Computed values

Formula	Symmetry	System	Method	Remark	Result
PbSe	-	sheet, +2.4% biaxial strain in its plane	optB88-vdW	-	frequency of the lowest Γ-point optical mode (negative values denote imaginary frequencies) -44.72 cm^-1
orthorhombic ordered Pb$_2$CdSe$_2$Te$_{0.5}$S$_{0.5}$	Amm2, no. 38	-	DFT-r2SCAN	doubtful	density of states N(E) averaged over approximately E$_F$ ± 0.4 eV 0.032 states/eV per atom
ordered Sc$_2$Se$_{0.5}$S$_{2.5}$	-	free-standing 2D crystal	DFT-PBE	doubtful	EA 5.21 eV
Bi3SbSe2Te4	-	sheet	PBE0@PBE	-	theoretical direct band gap 2.272 eV
hexagonal Gd$_2$Au$_2$GaP	P-6m2, no. 187	external pressure of 4 GPa	DFT-PBEsol	-	total density of states (TDOS) at E$_F$ 0.591 states/eV per atom; spin polarization near the Fermi level 18.69 %; largest single-site spin moment (m$_{max}$) 6.967 Bohr magnetons
hexagonal MgAg$_6$P$_4$	P-6m2, no. 187	-	MACE-MPA-0 (machine-learned potential)	-	Voigt–Reuss–Hill shear modulus 5.75 GPa; aggregate Young's modulus Y (VRH) 16.84 GPa; c$_{11}$ 86.85 GPa; c$_{12}$ 82.31 GPa; c$_{13}$ 67.83 GPa; c$_{33}$ 97.84 GPa
monoclinic NaCuH$_2$O$_2$	C2, no. 5	-	DFT-PBEsol	doubtful	density of states N(E) averaged over approximately E$_F$ ± 0.2 eV 0.076 states/eV per atom
orthorhombic K$_2$TaBiO$_6$	Amm2, no. 38	-	DFT-r2SCAN	-	density of states N(E) averaged over approximately E$_F$ ± 0.2 eV 0.200 states/eV per atom